Simulation summary

- Rh2Si [Pnma], interstitial N next to a vacancy of Rh, vacancy on the 4c Rh site whose nearest neighbor is Si at 2.47 Å: r²SCAN (remark: not checked against measurements) formation energy relative to that of N's most stable site (extreme Rh-rich limit, where a native defect costs no energy) 1.95 eV, formation energy relative to that of N's most stable site (extreme Si-rich limit, where a native defect costs no energy) 0.00 eV, formation energy relative to that of N's most stable site (chemical potentials midway between their two extremes) 0.00 eV
- Ru2Si [Pnma], interstitial N next to a vacancy of Ru, vacancy on the 4c Ru site whose nearest neighbor is Si at 2.44 Å, in a hole beside the vacant site: r²SCAN (remark: not checked against measurements) formation energy relative to that of N's most stable site (extreme Ru-rich limit, where a native defect costs no energy) 1.00 eV, formation energy relative to that of N's most stable site (extreme Si-rich limit, where a native defect costs no energy) 0.31 eV, formation energy relative to that of N's most stable site (chemical potentials midway between their two extremes) 0.66 eV
- orthorhombic hafnium disilicide [Cmcm, orthorhombic], N in an interstitial position (N_i): RPBE (remark: not checked against measurements) formation energy relative to that of N's most stable site (extreme Hf-rich limit, where a native defect costs no energy) 0.69 eV, formation energy relative to that of N's most stable site (extreme Si-rich limit, where a native defect costs no energy) 1.11 eV, formation energy relative to that of N's most stable site (chemical potentials midway between their two extremes) 0.26 eV